Calculated properties

Within DD-RSH-CAM, interstitial F in monoclinic HfO2 (P21/c) (remark: the guest may have taken a host atom's site) is found to have a r_min(F–Hf), charge state q = +1 of 2.15 angstrom.
The reaction Si-CH3 + HF → Si-F + CH4 of one molecule with one Si-CH3 bond in a-SiCN:H (39 at.% H, Si36N22C28H54) (for one representative 1.86 Å Si–C bond, attacked Si coordinated by 3 N and 1 C, leaving C by 3 H and 1 Si, at 109°, 112° and 113° to the breaking bond) was studied in r2SCAN+rVV10 (remark: the glass is a bond-switching model), where its ZPVE contribution to the reactant-complex energy (w.r.t. the infinitely separated molecule and glass) equals 0.07 eV, its zero-point energy (ZPE) contribution to the transition state energy, referenced to the isolated molecule and the empty glass equals -0.03 eV and its ZPE correction to the reaction energy (relative to the free gas and the empty glass, by-product removed to the gas phase) equals 0.04 eV.
Within ωB97M-V/SMD//B3LYP-D4 with no outer waters, [Ga(C3H3O4)(H2O)5]²⁺(aq) (octahedral, singlet, ligand bound by 1 carboxyl O, protonated at carboxyl O; ligand, in any protonation state: malonate) is found to have a Wiberg bond order of the Ga–O(carboxyl) bond of 0.49, a minimum gallium–water Wiberg bond index of 0.38 and a highest WBI among the Ga–H2O bonds of 0.41.
the La vacancy on Si-terminated ThSi2-type LaSi2(001) (ideal cut, lowest-energy termination) was studied in PBEsol (remark: not checked against measurements; its lowest form is 2 × Si vacancy plus Si on La's site plus Si adatom; this ideal face wouldn't be stable in equilibrium), where its E_form^eff (T = 300 °C, vs. bulk crystal at exact stoichiometry) equals -1.24 eV.